DFT results

Q: What does PBEsol give for BaCdSnO4 (space group Pmc21, no. 26)?
A: The transverse speed of sound in a polycrystal is 2.453 km/s and the elastic Debye temperature is 328.9 K.

Task: estimate the SevenNet-l3i5 (machine-learned potential) result for Ta2Nb4Mo5W (space group Cm, no. 8).
Answer: transverse speed of sound in a polycrystal 1.978 km/s and elastic Debye temperature 259.4 K

Task: estimate the PBEsol result for YHfNO2 (space group I212121, no. 24).
Answer: transverse speed of sound in a polycrystal 2.774 km/s and elastic Debye temperature 397.1 K

Task: estimate the MACE-MPA-0 (machine-learned potential) result for HfZrSn2O8 (space group Immm).
Answer: transverse speed of sound in a polycrystal 3.611 km/s and elastic Debye temperature 511.9 K

Task: estimate the PBEsol result for Li4AgAu3Se4 (space group C2/m, no. 12).
Answer: transverse speed of sound in a polycrystal 0.945 km/s and elastic Debye temperature 115.3 K

Q: What does PBEsol give for Sr2PdTeO6 (space group C2/m, no. 12)?
A: The transverse speed of sound in a polycrystal is 2.625 km/s and the elastic Debye temperature is 366.8 K.

Q: What does PBEsol give for Ga2AlPAs2 (space group Cm, no. 8)?
A: The transverse speed of sound in a polycrystal is 3.184 km/s, the elastic Debye temperature is 376.4 K and the hole mass (harmonic mean over directions) is 0.191 m_e.

Task: estimate the PBEsol result for La2GeCN4F2 (space group C2/m, no. 12).
Answer: transverse speed of sound in a polycrystal 2.542 km/s and elastic Debye temperature 346.2 K

Task: estimate the PET-OMAD-S (machine-learned potential) result for B12AsP (space group R3m, no. 160).
Answer: transverse speed of sound in a polycrystal 7.304 km/s and elastic Debye temperature 1149 K

Task: estimate the PBEsol result for In4GaSb3Te3 (space group Pmm2, no. 25).
Answer: transverse speed of sound in a polycrystal 1.667 km/s and elastic Debye temperature 170.6 K

Task: estimate the PBEsol result for PbCd3SeS3 (space group Cm, no. 8).
Answer: transverse speed of sound in a polycrystal 1.281 km/s and elastic Debye temperature 143.1 K

Task: estimate the HSE06 result for ordered W0.75Mo1.25Ta (space group Imm2, no. 44).
Answer: transverse speed of sound in a polycrystal 2.657 km/s and elastic Debye temperature 350.3 K

Q: What does HSE06 give for Na2YSbO4 (space group P2/m)?
A: The transverse speed of sound in a polycrystal is 3.193 km/s and the elastic Debye temperature is 438.6 K.

Task: estimate the PET-OMAD-S (machine-learned potential) result for Mg2SnSiP4 (space group I-4).
Answer: transverse speed of sound in a polycrystal 3.157 km/s and elastic Debye temperature 371.1 K

Task: estimate the EAM (force field) result for Mg4Cu3AgAl4 (space group P2/m, no. 10).
Answer: transverse speed of sound in a polycrystal 2.545 km/s and elastic Debye temperature 329.7 K

Q: What does r2SCAN give for K2TeO3 (space group Cc, no. 9)?
A: The transverse speed of sound in a polycrystal is 1.909 km/s and the elastic Debye temperature is 233.5 K.

Q: What does PET-OMat-S (machine-learned potential) give for Ta2Fe2MoNi (space group C2/m)?
A: The transverse speed of sound in a polycrystal is 2.609 km/s and the elastic Debye temperature is 361.4 K.

Task: estimate the PBEsol result for Cd3Ga3Sb3SeS2 (space group Cm, no. 8) (remark: doubtful: it relaxed to a cell whose proportions differ from the given one's by over 8%).
Answer: transverse speed of sound in a polycrystal 2.119 km/s and elastic Debye temperature 234.5 K

Q: What does PBEsol give for Be4Te3O (space group P-43m, no. 215)?
A: The transverse speed of sound in a polycrystal is 3.030 km/s and the elastic Debye temperature is 387.2 K.

Task: estimate the PBEsol result for Ag2Zn2AlGaTe6 (space group P1, no. 1).
Answer: transverse speed of sound in a polycrystal 1.836 km/s and elastic Debye temperature 198.8 K

Q: What does MACE-MPA-0 (machine-learned potential) give for KRbAg2O4 (space group Amm2, no. 38)?
A: The transverse speed of sound in a polycrystal is 1.904 km/s and the elastic Debye temperature is 228.7 K.

Task: estimate the PBEsol result for LaScSe3 (space group Pnma, no. 62).
Answer: transverse speed of sound in a polycrystal 2.360 km/s and elastic Debye temperature 268.8 K

Task: estimate the GAM result for KAg2Cl3 (space group Immm, no. 71).
Answer: transverse speed of sound in a polycrystal 1.323 km/s and elastic Debye temperature 146.5 K

Q: What does PBEsol give for Ni5Ag (space group P4/mmm)?
A: The transverse speed of sound in a polycrystal is 2.888 km/s and the elastic Debye temperature is 427.2 K.